DFT results

Task: estimate the r²SCAN+U and HSE06 result for monoclinic LiVP₂O₇ (P2₁).
Answer: optical dielectric constant 2.78, ionic permittivity 3.83, refr. index 1.67, double refraction 0.062, R (below E_g) 0.062 and electronic part of the polarisability (α_el) 11.5 Å³ per formula unit

Q: What does HSE06 hybrid DFT give for rhombohedral Cs₄SrSn₃Se₉ (R3)?
A: The optical dielectric constant is 4.77, the refr. index is 2.18, the double refraction is 0.005, the R (below E_g) is 0.138 and the electronic part of the polarisability (α_el) is 78.9 Å³ per formula unit.

Q: What does HSE06 hybrid DFT give for monoclinic BaAg(CO₃)₂ (C2/c)?
A: The optical dielectric constant is 4.64, the refr. index is 2.15, the double refraction is 0.840, the R (below E_g) is 0.134 and the electronic part of the polarisability (α_el) is 16.9 Å³ per formula unit.

Q: What does r²SCAN and HSE06 give for cubic Co₂MnSe₄ (Fd3̄m)?
A: The optical dielectric constant is 11.7, the ionic permittivity is 0.57, the refr. index is 3.43, the double refraction is 0.000, the R (below E_g) is 0.300 and the electronic part of the polarisability (α_el) is 24.6 Å³ per formula unit.

Task: estimate the r2SCAN meta-GGA result for tetragonal Ba₃Lu₂O₆ (I4/mmm).
Answer: optical dielectric constant 3.92, ionic permittivity 18.8, refr. index 1.98, double refraction 0.059, R (below E_g) 0.108 and electronic part of the polarisability (α_el) 23.3 Å³ per formula unit

Q: What does HSE06 hybrid DFT give for triclinic SrCo₂(AsO₄)₂ (P1̄)?
A: The optical dielectric constant is 3.22, the refr. index is 1.79, the double refraction is 0.058, the R (below E_g) is 0.081 and the electronic part of the polarisability (α_el) is 17.0 Å³ per formula unit.

Task: estimate the r²SCAN+U and HSE06 result for rhombohedral Mg₂FeRuO₆ (R3).
Answer: optical dielectric constant 5.92, ionic permittivity 13.8, refr. index 2.43, double refraction 0.001, R (below E_g) 0.174 and electronic part of the polarisability (α_el) 15.2 Å³ per formula unit

Task: estimate the HSE06 hybrid DFT result for monoclinic Na₃BN₂ (P2₁/c).
Answer: optical dielectric constant 2.99, refr. index 1.73, double refraction 0.118, R (below E_g) 0.071 and electronic part of the polarisability (α_el) 7.77 Å³ per formula unit

Task: estimate the HSE06 hybrid DFT result for ZrV3O9 (Cc).
Answer: optical dielectric constant 3.93, refr. index 1.98, double refraction 0.059, R (below E_g) 0.108 and electronic part of the polarisability (α_el) 26.1 Å³ per formula unit

Experimentally, CsICl2 (R-3m) has a refractive index of 2.15 (at 589 nm, along c).
Q: What does HSE06 hybrid DFT give for rhombohedral CsICl₂ (R3̄m)?
A: The optical dielectric constant is 3.32, the refr. index is 1.82, the double refraction is 0.482, the R (below E_g) is 0.085 and the electronic part of the polarisability (α_el) is 14.3 Å³ per formula unit.

Q: What does r²SCAN and HSE06 give for monoclinic NaCu₃F₇ (C2/c)?
A: The optical dielectric constant is 2.33, the ionic permittivity is 3.87, the refr. index is 1.53, the double refraction is 0.078, the R (below E_g) is 0.044 and the electronic part of the polarisability (α_el) is 9.58 Å³ per formula unit.

Q: What does r²SCAN and r²SCAN+rVV10 give for triclinic Sr₂Te₂S₅ (P1̄) (remark: has imaginary modes)?
A: The optical dielectric constant is 7.73, the refr. index is 2.78, the double refraction is 1.148, the R (below E_g) is 0.222, the electronic part of the polarisability (α_el) is 40.7 Å³ per formula unit and the highest polar longitudinal optical phonon frequency is 352 cm⁻¹.

Q: What does HSE06 hybrid DFT give for orthorhombic Sr₄CoSbO₈ (Cmmm)?
A: The optical dielectric constant is 3.85, the refr. index is 1.96, the double refraction is 0.108, the R (below E_g) is 0.106 and the electronic part of the polarisability (α_el) is 22.9 Å³ per formula unit.

Task: estimate the r2SCAN meta-GGA result for hexagonal Tb(OH)₃.
Answer: optical dielectric constant 3.16, refr. index 1.78, double refraction 0.056, R (below E_g) 0.078, electronic part of the polarisability (α_el) 6.06 Å³ per formula unit and highest polar longitudinal optical phonon frequency 3804 cm⁻¹

Q: What does r2SCAN meta-GGA give for rhombohedral Sr₃La₄O₉ (R3)?
A: The optical dielectric constant is 3.79, the ionic permittivity is 32.6, the refr. index is 1.95, the double refraction is 0.011, the R (below E_g) is 0.103 and the electronic part of the polarisability (α_el) is 34.3 Å³ per formula unit.

Task: estimate the HSE06 hybrid DFT result for trigonal Ca₄Ta₂O₉ (P3̄c1).
Answer: optical dielectric constant 3.45, refr. index 1.86, double refraction 0.029, R (below E_g) 0.090 and electronic part of the polarisability (α_el) 21.7 Å³ per formula unit